Simulation summary

When NdNi₂B₂C (I4/mmm, no. 139) is calculated with DFT-r2SCAN, the interband ε2 (3 eV) is 12 and the interband ε2 (5 eV) is 6.3. When BaPdGa3 (Cmcm) is calculated with DFT-r2SCAN, the interband ε2 (0.5 eV) is 72, the interband ε2 (0.75 eV) is 51, the interband ε2 (1 eV) is 37, the interband ε2 (1.25 eV) is 33, the interband ε2 (1.5 eV) is 24 and the interband ε2 (2 eV) is 14. We ran DFT-r2SCAN on ScRh2Ge2 (I4/mmm) and found that its interband ε2 (0.5 eV) is 47, its interband ε2 (0.75 eV) is 33, its interband ε2 (1 eV) is 29, its interband ε2 (1.25 eV) is 24, its interband ε2 (1.5 eV) is 20 and its interband ε2 (2 eV) is 18. We ran DFT-r2SCAN on Ti3MoZn (Cmcm) and found that its interband ε2 (3 eV) is 20 and its interband ε2 (5 eV) is 7.7. We ran DFT-r2SCAN on Y2PdZn16 (R3m) and found that its interband ε2 (3 eV) is 18 and its interband ε2 (5 eV) is 6.4. We ran DFT-r2SCAN on Sr₂PdAu₃Ga₄ (P4̄m2, no. 115) and found that its interband ε2 (3 eV) is 6.0 and its interband ε2 (5 eV) is 6.0. We ran DFT-r2SCAN on SrNiRhSn2 (P4/nmm) and found that its interband ε2 (3 eV) is 7.4 and its interband ε2 (5 eV) is 5.9. We ran DFT-r2SCAN on NpCu2Ge2 (I4/mmm) and found that its interband ε2 (0.5 eV) is 18, its interband ε2 (0.75 eV) is 30, its interband ε2 (1 eV) is 35, its interband ε2 (1.25 eV) is 28, its interband ε2 (1.5 eV) is 26 and its interband ε2 (2 eV) is 18. We ran DFT-r2SCAN on Zr₂CrPt (P4/mmm, no. 123) and found that its interband ε2 (3 eV) is 16 and its interband ε2 (5 eV) is 11. We ran DFT-r2SCAN on LaMgIr (Pnma, no. 62) and found that its interband ε2 (3 eV) is 16 and its interband ε2 (5 eV) is 7.5. We ran DFT-r2SCAN on La₃Rh₂Zn (P4/mmm, no. 123) and found that its interband ε2 (0.5 eV) is 52, its interband ε2 (0.75 eV) is 49, its interband ε2 (1 eV) is 45, its interband ε2 (1.25 eV) is 30, its interband ε2 (1.5 eV) is 28 and its interband ε2 (2 eV) is 18. When CaMg11Pd (C2/m) is calculated with DFT-r2SCAN, the interband ε2 (3 eV) is 5.0 and the interband ε2 (5 eV) is 1.6. We ran r2SCAN+rVV10 on LaIrIn₂Bi (P4/mmm, no. 123) and found that its interband ε2 (3 eV) is 13 and its interband ε2 (5 eV) is 7.5. We ran DFT-r2SCAN on Ni₂PdGa₃ (P4/mmm, no. 123) and found that its interband ε2 (3 eV) is 8.5 and its interband ε2 (5 eV) is 11. When Pd₈Sn (I4/mmm, no. 139) is calculated with DFT-r2SCAN, the interband ε2 (0.5 eV) is 87, the interband ε2 (0.75 eV) is 53, the interband ε2 (1 eV) is 38, the interband ε2 (1.25 eV) is 30, the interband ε2 (1.5 eV) is 23 and the interband ε2 (2 eV) is 17. We ran DFT-r2SCAN on Hf3Ga2Al2 (Immm) and found that its interband ε2 (3 eV) is 17 and its interband ε2 (5 eV) is 13.